Calculations on the etch step (*O)3Si(OH) + H2O(g) + NH3(g) → (*O)2Si(OH)2 + *OH + NH3(g) (H2O breaking the Si-O back bond, with NH3 as the proton's relay) on amorphous SiO2 with a surface OH density of 4.1 nm⁻² (initial d(Si-O) = 1.59, 1.62, 1.64, 1.65 Å at the reacting Si, 1.62 Å bond broken, cell area 1.45 nm²) with RPBE//r²SCAN+rVV10 (remark: not checked against measurements; a better way to the gas may need less; one patch of a glass that a learned potential made; one site of one small amorphous model; the surface is metastable, as it has a lower form) yield an E_des of the gaseous product of 0.31 eV.